DFT results

Compound; Space group; System; Theory; Remark; Result
NbC2; P6/mmm; -; PET-OMat-S (machine-learned potential); -; cell volume per atom 9 Å^3/atom
Pb2Zn3HgTe6; C2/m, monoclinic; -; vdW-DF-cx; -; D(E) averaged from about 0.4 eV below to about 0.4 eV above E_F 0.270 states/eV per atom
VAg8; I4/mmm, tetragonal; -; DFT-LDA; -; magnetic moment per atom 0.4 μB per atom
Ag2PdAuSn2; P4/nmm, tetragonal; -; DFT-LDA; -; D(E) averaged from about 0.4 eV below to about 0.4 eV above E_F 0.342 states/eV per atom
Ir6LiAl5; Cmmm, orthorhombic; +1% uniaxial strain along [001]; GGA-PBEsol; -; theoretical energy band gap 0.0 eV
Pt4NiCu3; P4/mmm, tetragonal; +3% uniaxial strain along [100], other dimensions held; GGA-PBEsol; -; magnetic moment per atom 0.2 μB per atom
IrAl2; Fm-3m; -; r2SCAN meta-GGA; -; cell volume per atom 17 Å^3/atom
Sc5Hf3As8; R-3m, rhombohedral; -; GGA-PBEsol; -; lowest optical-branch frequency at the BZ center (negative for an imaginary mode) 79.12 cm⁻¹
CdZn4Se4Te; R3m, rhombohedral; -; GGA-PBEsol; -; enthalpy of formation -0.6 eV per atom
Sc6Ag2Ga3Sn; I4mm, tetragonal; -; MACE-MPA-0 (machine-learned potential); -; lowest optical-branch frequency at the BZ center (negative for an imaginary mode) 54.62 cm⁻¹
HgInTeI; P3m1, trigonal; -1.6% biaxial strain in the (0001) plane; MGGAC; -; theoretical smallest direct gap 2.079 eV
LaPd6As; P4/mmm, tetragonal; -; OFR2; -; theoretical energy band gap 0.0 eV
MgCd2HgTe4; P3m1; P3m1 order with 20% unlike pairs; r2SCAN meta-GGA; -; cell volume per atom 35 Å^3/atom
AgGaSe2O8; C2/m, monoclinic; +1.2% uniaxial strain along [001]; HSE06 hybrid DFT; -; "longest center-to-vertex distance in the Ga coordination polyhedron 1.994 Å; average transverse strain -0.029 %"
Ni5GaP; P4/mmm, tetragonal; -; OFR2; -; enthalpy of formation -0.5 eV per atom
W2MoCo3; Pmm2; -; PET-OMat-S (machine-learned potential); -; lowest optical-branch frequency at the BZ center (negative for an imaginary mode) 61.02 cm⁻¹
ScSiIO6; P312; -; MACE-MPA-0 (machine-learned potential); -; "elastic stiffness constant C11 221.1 GPa; elastic stiffness constant C12 218.3 GPa; elastic stiffness constant C13 133.0 GPa; elastic stiffness constant C33 296.0 GPa; elastic stiffness constant C44 91.63 GPa"
InHfZr2N4; P2/m, monoclinic; -; r2SCAN meta-GGA; -; "D(E) averaged from about 0.2 eV below to about 0.2 eV above E_F 0.325 states/eV per atom; Hill shear modulus 127.2 GPa; VRH-averaged elastic modulus E 324.2 GPa; VRH Poisson's ratio 0.275; longitudinal wave speed c_L in a polycrystal 6.708 km s⁻¹; polycrystalline transverse sound velocity 3.740 km s⁻¹"
C16H16N2Te4; P-1, triclinic; -; HSE06+D3(BJ); -; theoretical smallest direct gap 1.307 eV
BaPdS3; P63/mmc, hexagonal; -; HSE06 hybrid DFT; -; theoretical smallest direct gap 1.159 eV
W3Co3Al2; R32, rhombohedral; -; MACE-MPA-0 (machine-learned potential); without LO-TO splitting; highest phonon wavenumber at q = 0 (without LO–TO splitting) 299 cm⁻¹
ZrTaW2C4; C2/m, monoclinic; at 3 GPa; r2SCAN meta-GGA; -; "lattice parameter a 10.40 Å; b 3.141 Å; unit-cell parameter c 5.502 Å; ρ 12.89 g/cm^3; nearest-neighbor distance averaged over all atoms 2.175 Å; minimum first-shell distance around Ta 2.196 Å"
La4NiO8; Cmmm, orthorhombic; +1% uniaxial strain along [001], other dimensions held; DFT-LDA; -; theoretical energy band gap 0.6 eV
Fe3Co3Ni; I4mm, tetragonal; -2.4% biaxial strain in the (110) plane; SevenNet-l3i5 (machine-learned potential); doubtful: it relaxed to a cell whose proportions differ from the given one's by over 8%; "E_strained − E_unstrained 15.15 meV per atom; mean in-plane normal stress in the tension-positive convention -8.922 GPa"
CsCrTe2; R3m, rhombohedral; +0.5% biaxial strain in the (0001) plane; r2SCAN meta-GGA; -; magnetic moment per atom 0.8 μB per atom
SrCa3Ge6; Pm, monoclinic; -; GGA-PBEsol; -; enthalpy of formation -0.3 eV per atom
Ba2CuO3; Immm; +3.6% biaxial strain in the (001) plane; GAM; -; "D(E) averaged from about 0.2 eV below to about 0.2 eV above E_F 0.148 states/eV per atom; E_strained − E_unstrained 14.31 meV per atom; mean in-plane normal stress in the tension-positive convention 3.442 GPa"
C8H6S2; P21/c; +1.5% uniaxial strain along [001]; SCAN; -; theoretical smallest direct gap 2.915 eV
Ag7Cu3; C2/m, monoclinic; -; HSE06 hybrid DFT; -; enthalpy of formation 0.0 eV per atom
Sn4PbSiN2; P2/m, monoclinic; -; HSE06 hybrid DFT; -; enthalpy of formation 0.6 eV per atom
half-Heusler TiPtGe; F-43m, cubic; +1.5% uniaxial strain along [110]; rSCAN; -; "direction-averaged hole mass m_h (harmonic mean) 0.626 m₀; E_strained − E_unstrained 2.133 meV per atom; uniaxial stress (+ tensile, − compressive) 2.799 GPa"
SrScNi2Ga2; P-3m1, trigonal; on the lattice of SrScPt2Ga2; HSE06 hybrid DFT; doubtful: a control may not isolate what it is meant to, or may not be quite as described; compression modulus 50 GPa